Computed values

Q: What does HSE give for H interstitial near the amorphous HfO2/amorphous Al2O3 interface (on the a-Al2O3 side, 0.8 Å from interface 2, bonds: 1 O at charge +1, 2 Hf at charge -1) (remark: one site in one model; not converged with the cell's size; its depth differs with its charge; this method missed its lab check)?
A: The defect level (+1/-1) above E_V of a-HfO2 is 3.37 eV, the trap level (+1/-1) below E_C of a-HfO2 is 2.19 eV, the defect level (+1/-1) above E_V of a-Al2O3 is 3.15 eV and the trap level (+1/-1) below E_C of a-Al2O3 is 2.28 eV.

Task: estimate the HISS result for H interstitial near the amorphous HfO2/amorphous SiO2 interface (on the a-SiO2 side, 0.8 Å from interface 1, bonds: 1 O at charge +1, 1 Hf at charge -1) (remark: one site in one model; a metastable level in HSE06; includes a wider rearrangement of the stack; the H stays a proton, with its electrons on the stack's own atoms; not converged with the cell's size; the same calculation in HSE06 missed its lab check).
Answer: defect level (0/-1) above E_V of a-HfO2 2.91 eV